Calculated properties

Within HSE06, C$_{18}$H$_{18}$O in P2$_1$ is found to have a calculated band gap of 3.5 eV. Within r²SCAN, Gd2PtAl4Ge2 in I4/mmm is found to have a calculated band gap of 0.0 eV. Within HSE06, Ca2ZnBiSb in Cmc21 is found to have a calculated band gap of 0.5 eV. C$_{12}$H$_{16}$N$_2$O$_4$ in P-1 was studied in HSE06, where its calculated band gap equals 2.6 eV. Within HSE06, SrSiS$_3$ in C2/m is found to have a calculated band gap of 3.6 eV. TaCoAu$_2$ in P4mm was studied in r²SCAN, where its calculated band gap equals 0.0 eV. Within HSE06, Rb2MoBr2F4 in I4/mmm is found to have a calculated band gap of 2.6 eV. Within HSE06, BaCu$_6$Ge$_2$ in P4/mmm is found to have a calculated band gap of 0.0 eV.